Simulation summary

According to DFT-PBEsol, Sb solute substituting for Rh at the edge dislocation with Burgers vector 1/2⟨110⟩ in elemental rhodium in No. 225 (Burgers vector b = 1/2⟨110⟩, ξ = ⟨112⟩, glide on (111), linear defect density of 1 per 9.3 Å) has a distance from Sb to its nearest atom (at the core) of 2.65 Å, a Löwdin charge of Sb (at the core) of 0.12 e, a distance of its best site from the core's centre of 3.4 Å and an excess Voronoi volume of its best site in the clean core of 4.5 %.